Calculated properties

r2SCAN gives intermetallic BaPt2Sn2 (P4/nmm) a colour CIELAB (L*) of 82, a colour CIELAB (a*) of -1, a colour CIELAB (b*) of 16 and a colour CIELAB (C*) of 16. r2SCAN gives intermetallic FePd2Pt3 (Cmmm) a plasma frequency of 5.60 eV, a rms Fermi velocity of 5.27 ×10⁵ m/s, a resistivity times mean free path of 9.64 ×10⁻¹⁶ Ω m², a lowest plasma frequency of 4.58 eV, a highest plasma frequency of 6.26 eV and a resistivity times mean free path along best axis of 7.81 ×10⁻¹⁶ Ω m². r2SCAN gives intermetallic Hf3NiCu2Zn3 (P-62m) a formation energy of -0.29 eV/atom. r2SCAN gives K4AgCu3F12 (Im-3m) a formation energy of -2.31 eV/atom. r2SCAN+U gives the sodium nickel cobalt fluoride NaNi2CoF8 (Cmmm) a volume of 11.6 Å³/atom. r2SCAN gives intermetallic LaTiTaIr2 (I-4m2) a wavelength (dip in reflectance) of 420 nm and a reflectance (dip in reflectance) of 40 %. r2SCAN gives intermetallic Mg2In6Bi (C2/m) a field gradient Vzz (Mg) of 0.33 ×10²¹ V/m², a field gradient's asymmetry (Mg) of 0.64, a quadrupole coupling size (Mg) of 1.58 MHz, a highest NQR line (Mg) of 0.443 MHz, a field gradient Vzz (Bi) of -33.4 ×10²¹ V/m² and a field gradient's asymmetry (Bi) of 0.25. r2SCAN with spin–orbit coupling gives Rb5Hf2F13 (C2/m) a valence spin splitting of 0.00 meV, a valence spin splitting coefficient α of 0.00 eV Å, a conduction spin splitting of 0.00 meV and a conduction spin splitting coefficient α of 0.00 eV Å. r2SCAN gives intermetallic Mg5InSn3 (P63/mcm) a mean Bader basin volume (Mg) of 7.8 Å³, a mean Bader basin volume (In) of 30.7 Å³ and a mean Bader basin volume (Sn) of 46.5 Å³. r2SCAN+rVV10 predicts that Y6PdTe2 (P-62m) has a net spin moment (with spin-orbit coupling) of 1.26 μB per formula unit. r2SCAN predicts that Zr6CO2 (P-31m) has a plasma frequency of 2.75 eV, a rms Fermi velocity of 2.31 ×10⁵ m/s, a resistivity times mean free path of 16.8 ×10⁻¹⁶ Ω m², a lowest plasma frequency of 2.74 eV, a highest plasma frequency of 2.75 eV and a resistivity times mean free path along best axis of 15.9 ×10⁻¹⁶ Ω m². r2SCAN predicts that intermetallic Y3Sc (Cmcm) has a magnetisation of 0.26 T and a spin polarisation at Fermi level of -6 %. r2SCAN gives the calcium rhodium copper germanide CaRhCuGe2 (I-4m2) a wavelength (dip in reflectance) of 500 nm and a reflectance (dip in reflectance) of 30 %. r2SCAN+U predicts that Co(BF4)F (C2/c) has an elastic constant (C46) of 2.3 GPa. r2SCAN gives the strontium cerium sulfide SrCe2S4 (I-42d) a volume of 23.9 Å³/atom. r2SCAN+U+rVV10 predicts that the rubidium chromium bromide Rb3Cr2Br9 (P63/mmc) has a volume of 30.4 Å³/atom. r2SCAN predicts that BaSrGeO4 (P21/m) has an energy above hull of 62 meV/atom, a cohesive energy of 5.41 eV/atom and a density of 5.05 g/cm³. r2SCAN predicts that intermetallic CaAg3Au (I4mm) has an interband ε2 (0.5 eV) of 79, an interband ε2 (0.75 eV) of 29, an interband ε2 (1 eV) of 20, an interband ε2 (1.25 eV) of 17, an interband ε2 (1.5 eV) of 13 and an interband ε2 (2 eV) of 13. r2SCAN predicts that V3MoRu2 (P4/mmm) has an electrons per atom (filled shells, V 3d) of 3.8, a band centre from the Fermi level (filled shells, V 3d) of -2.54 eV, an electrons per atom (filled shells, Mo 4d) of 5.4, a band centre from the Fermi level (filled shells, Mo 4d) of -2.70 eV, an electrons per atom (filled shells, Ru 4d) of 7.3 and a band centre from the Fermi level (filled shells, Ru 4d) of -3.45 eV. r2SCAN gives HfRh2Si2 (I4/mmm) a unscreened plasma energy of free electrons of 5.35 eV, a least unscreened plasma energy over polarisations of 4.46 eV, a lowest plasmon of 18.18 eV, a plasmonic quality −ε1/ε2 at 633 nm of 0.13, a sunlight absorbed by an opaque piece of 42 % and a daylight through a 10 nm film of 27 %. r2SCAN+rVV10 gives (NH4)2SnF6 (P-3m1) a hole mass (in the ab plane) of 13 m_e and a hole mass (along c) of 12 m_e. r2SCAN predicts that intermetallic Ba2MgAl (Cmcm) has a nearest neighbours (Mg–Al) of 2.90 Å and a nearest neighbours (Ba–Ba) of 3.69 Å. r2SCAN predicts that intermetallic Sc4Pt2Au (R-3m) has an interband ε2 (3 eV) of 5.4 and an interband ε2 (5 eV) of 8.9. r2SCAN+rVV10 shifted to the HSE06 gap gives W2TeSe3 (P-6m2) a refractive index at 589 nm (across c) of 4.41 and a refractive index at 589 nm (along c) of 3.45.